Calculated properties

Calculations on trigonal La3As2Te in P-3m1 with r²SCAN yield a high-energy cut-off of the phonon spectrum of 21 meV.
With r2SCAN+U, we obtain for monoclinic Fe(SeO4)F in C2/c (600 K) a median mean free path Λ of thermal energy carriers of 3.7 nm, a median speed of heat-carrying phonons of 2.8 km/s and a median phonon lifetime (heat-carrying modes) of 1.4 ps.
With r²SCAN, we obtain for BN in F-43m (remark: signs depend on the cell's orientation) a piezoelectric stress coefficient e14 of -0.97 C m⁻².
With r²SCAN, we obtain for tetragonal ErNi2Ge2 in I4/mmm a superconducting gap parameter Δ without local 4f moments of 0.092 meV, a London penetration length excluding 4f moments of 48 nm, a superconducting coherence length without 4f magnetic moments of 790 nm, a γ (with electron-phonon mass enhancement) of 9.9 mJ/(K² mol of formula units), a N(E_F) for both spins of 0.57 per eV per atom and a Drude plasma frequency of 5.0 eV.
With r2SCAN with spin–orbit coupling, we obtain for p-type carriers in orthorhombic Ba2HfO4 in Pbam a Seebeck coefficient α for a doping density of 1e+18/cm³ at 600 K of 789 μV/K, a Seebeck coefficient α for a doping density of 1e+19/cm³ at 600 K of 591 μV/K, a Seebeck coefficient α for a doping density of 1e+20/cm³ at 600 K of 393 μV/K and a Seebeck coefficient α for a doping density of 1e+21/cm³ at 600 K of 201 μV/K.
Calculations on monoclinic Sr2Bi2O5 in P2_1/m (600 K) with r²SCAN yield a median mean free path Λ of thermal energy carriers of 20 nm, a median speed of heat-carrying phonons of 1.8 km/s and a median phonon lifetime (heat-carrying modes) of 10 ps.
With r²SCAN, we obtain for orthorhombic Sc3AlO6 in Cmc2_1 (600 K) a median mean free path Λ of thermal energy carriers of 6.6 nm, a median speed of heat-carrying phonons of 4.1 km/s and a median phonon lifetime (heat-carrying modes) of 1.4 ps.
With r²SCAN, we obtain for monoclinic TiGeO4 in P2_1/c a Ti-projected mean phonon frequency of 285 cm-1, a Ge-projected mean phonon frequency of 262 cm-1 and an O-projected mean phonon frequency of 481 cm-1.
With r²SCAN, we obtain for monoclinic Li2CoGeS4 in Pc (600 K) an intragrain lattice thermal conductivity along a for a grain size of 100 nm of 3.2 W/(m·K), an intragrain lattice thermal conductivity along b for a grain size of 100 nm of 2.7 W/(m·K) and a c-axis κ_ph within one 100 nm crystallite of 2.9 W/(m·K).
With r²SCAN, we obtain for α-quartz GeO2 (remark: signs depend on the cell's orientation) an optical-phonon contribution to the Pockels tensor element r11 of -0.22 pm/V and an optical-phonon contribution to the Pockels tensor element r41 of 0.08 pm/V.
With r²SCAN, we obtain for orthorhombic Cu3PSe2S2 in Pmn2_1 (300 K) a phonon frequency below which 50% of the heat is carried for a grain size of 100 nm of 42 cm-1 and a phonon frequency below which 90% of the heat is carried for a grain size of 100 nm of 86 cm-1.
With r²SCAN, we obtain for LiGaS2 in Pna21 a frequency of the most intense IR-active phonon of 350 cm-1, an integrated molar absorption coefficient of the strongest IR band of 275 km/mol, a total IR intensity of 1398 km/mol and a highest LO frequency of the IR-active modes of 443 cm-1.
Calculations on high-pressure cubic PdF2 with r²SCAN (remark: without LO-TO splitting) yield a highest-frequency Γ mode without LO–TO splitting of 385 cm-1.
Calculations on ScPtP in Pnma with r2SCAN with spin–orbit coupling (remark: The undoped crystal's own electrons and holes change the coefficient by 10 μV/K or more up to 10²⁰ per cm³ at 300 K, up to 10²¹ at 600 K and up to 10²¹ at 900 K, and the second set's often at heavier doping and lower temperature too. Those values, of which some even have their sign reversed, hang on the overlap, and on giving electrons and holes the same relaxation time. r2SCAN can close a real gap. HSE06 gives these bands no gap) yield an intrinsic thermopower at room temperature of -4 μV/K, an intrinsic thermopower at 600 K of -10 μV/K and an intrinsic thermopower at 900 K of -15 μV/K.
Calculations on monoclinic LaAs2P3 in P2_1/m with r2SCAN with spin–orbit coupling (remark: The undoped crystal's own electrons and holes change the coefficient by 10 μV/K or more up to 10²⁰ per cm³ at 300 K, up to 10²⁰ at 600 K and up to 10²⁰ at 900 K, and the second set's often at heavier doping and lower temperature too. Those values, of which some even have their sign reversed, hang on the overlap, and on giving electrons and holes the same relaxation time. r2SCAN can close a real gap. HSE06 gives these bands a gap of 0.09 eV) yield an intrinsic conductivity per relaxation time σ/τ at room temperature along the least conductive axis of 2.1 ×10¹⁸ per Ω m s, an intrinsic conductivity per relaxation time σ/τ at 600 K along the least conductive axis of 3.5 ×10¹⁸ per Ω m s and an intrinsic conductivity per relaxation time σ/τ at 900 K along the least conductive axis of 4.9 ×10¹⁸ per Ω m s.
With PBEsol, we obtain for CoPt2 in I4/mmm a majority-spin plasma energy of 5.5 eV, a Fermi-level DOS of majority-spin electrons of 0.20 per eV per atom, an EPC constant λ (majority spin) of 0.13, a transport e-ph coupling strength of majority-spin electrons of 0.13, a plasma frequency of the minority-spin carriers of 4.4 eV and a Fermi-level DOS of minority-spin electrons of 0.70 per eV per atom.
With r²SCAN, we obtain for X1-Lu2SiO5 (300 K) a frequency below which phonons contribute 50% of κ_L of 50 cm-1 and a frequency below which phonons contribute 90% of κ_L of 146 cm-1.
Calculations on tetragonal Zr3Pd4Bi4 in I-42m with HSE06 with spin–orbit coupling yield an intrinsic Seebeck coefficient along the a axis at room temperature of -284 μV/K, an intrinsic Seebeck coefficient along the a axis at 600 K of -129 μV/K, an intrinsic Seebeck coefficient along the a axis at 900 K of -89 μV/K, an intrinsic S_cc(300 K) of -618 μV/K, an intrinsic S_cc(600 K) of -300 μV/K and an intrinsic S_cc(900 K) of -255 μV/K.
With r²SCAN, we obtain for Pt6Si5 in P21/m (at 300 K) (remark: metallic, and in good metals electrons carry most of the heat; the lattice part leaves out scattering by electrons, so may be too high) an electronic contribution to the thermal conductivity (WF law, PBEsol, 300 K) of 17 W/(m·K), an a-axis phonon thermal conductivity κ_ph of 2.1 W/(m·K), a lattice thermal conductivity along the b axis of 2.1 W/(m·K) and a c-axis lattice thermal conductivity of 1.9 W/(m·K).
Calculations on monoclinic AuAlTe in C2/m (300 K) with r2SCAN+rVV10 yield a median group velocity v_g of the heat carriers in the direction of maximum thermal conductivity of 1.3 km/s and a median τ of heat-carrying phonons along the κ_max direction of 18 ps.
Calculations on PdP2O7 in P21/c (at 600 K) with r²SCAN yield an a-axis phonon thermal conductivity κ_ph of 3.1 W/(m·K), a lattice thermal conductivity along the b axis of 2.9 W/(m·K) and a c-axis lattice thermal conductivity of 4.1 W/(m·K).
With r2SCAN with spin–orbit coupling, we obtain for n-type conduction in rhombohedral In2SeS in R3m (remark: The undoped crystal's own electrons and holes change the coefficient by 10 μV/K or more up to 10¹⁸ per cm³ at 300 K, up to 10¹⁹ at 600 K and up to 10²⁰ at 900 K, and the second set's often at heavier doping and lower temperature too. Those values hang on the gap, and on giving electrons and holes the same relaxation time. r2SCAN usually makes a gap too narrow. HSE06 gives these bands a gap of 0.49 eV) a Seebeck coefficient α for a doping density of 1e+18/cm³ at 900 K of -65 μV/K, a Seebeck coefficient α for a doping density of 1e+19/cm³ at 900 K of -120 μV/K, a Seebeck coefficient α for a doping density of 1e+20/cm³ at 900 K of -248 μV/K and a Seebeck coefficient α for a doping density of 1e+21/cm³ at 900 K of -123 μV/K.
With r2SCAN+rVV10, we obtain for 1T-SnSeS (300 K) a phonon frequency below which 50% of the heat is carried for a grain size of 100 nm of 64 cm-1 and a phonon frequency below which 90% of the heat is carried for a grain size of 100 nm of 121 cm-1.
Calculations on orthorhombic InAlSe3 in Cmc2_1 with r²SCAN yield a n (E ∥ a) of 2.679, a refractive index for light polarized along the b axis of 2.403 and a n (E ∥ c) of 2.689.
With r²SCAN, we obtain for CaAg2F8 in I422 a constant-volume specific heat capacity at 298 K of 0.568 J g⁻¹ K⁻¹.
With HSE06 with spin–orbit coupling, we obtain for Hg2ZnSe3 in Cc a thermoelectric power of the undoped crystal at room temperature with density-of-states scattering of -764 μV/K, a thermoelectric power of the undoped crystal at 600 K with density-of-states scattering of -362 μV/K and a thermoelectric power of the undoped crystal at 900 K with density-of-states scattering of -231 μV/K.
Calculations on holes in C16H8Cl2Cu2N4O2 in P-1 with HSE06 with spin–orbit coupling (remark: The holes are so heavy that they may hop rather than move in bands, which the calculation assumes) yield a Seebeck coefficient α for a doping density of 1e+18/cm³ at room temperature of 692 μV/K, a Seebeck coefficient α for a doping density of 1e+19/cm³ at room temperature of 493 μV/K, a Seebeck coefficient α for a doping density of 1e+20/cm³ at room temperature of 296 μV/K and a Seebeck coefficient α for a doping density of 1e+21/cm³ at room temperature of 110 μV/K.
With r2SCAN with spin–orbit coupling, we obtain for n-type conduction in rhombohedral Mg3TeO6 in R-3 a Seebeck coefficient α for a doping density of 1e+18/cm³ at room temperature of -389 μV/K, a Seebeck coefficient α for a doping density of 1e+19/cm³ at room temperature of -200 μV/K and a Seebeck coefficient α for a doping density of 1e+20/cm³ at room temperature of -62 μV/K.
With r²SCAN, we obtain for tetragonal Ag2BeGeO4 in I-4 a mean Ag on-site force constant of 56 N/m, a mean Be on-site force constant of 218 N/m, a mean Ge on-site force constant of 556 N/m and a mean O on-site force constant of 249 N/m.
With r²SCAN, we obtain for double perovskite Sr2LuBiO6 an electron polaron coupling constant α of 2.02, a polaron binding energy E_pol (electron) of 114 meV, a polaron-renormalized electron effective mass of 0.77 m_0, a hole Fröhlich coupling constant of 3.94, a hole polaron stabilization energy of 231 meV and an effective LO phonon energy ħω_LO of 55 meV.
With r2SCAN+rVV10, we obtain for AgCuPSe4 in I-4 a phonon free energy at 50 K of 28 meV atom⁻¹, a phonon free energy at 100 K of 22 meV atom⁻¹, a phonon free energy at 200 K of -3 meV atom⁻¹, a phonon free energy at 298 K of -39 meV atom⁻¹, a phonon free energy at 600 K of -192 meV atom⁻¹ and a phonon free energy at 1000 K of -453 meV atom⁻¹.
Calculations on n-type conduction in orthorhombic HgCdTe2 in Pmn2_1 with r2SCAN with spin–orbit coupling (remark: The undoped crystal's own electrons and holes change the coefficient by 10 μV/K or more up to 10¹⁸ per cm³ at 600 K and up to 10¹⁸ at 900 K, and the second set's often at heavier doping and lower temperature too. Those values hang on the gap, and on giving electrons and holes the same relaxation time. r2SCAN usually makes a gap too narrow. HSE06 gives these bands a gap of 0.45 eV) yield a Seebeck coefficient α for a doping density of 1e+18/cm³ at room temperature of -91 μV/K and a Seebeck coefficient α for a doping density of 1e+19/cm³ at room temperature of -39 μV/K.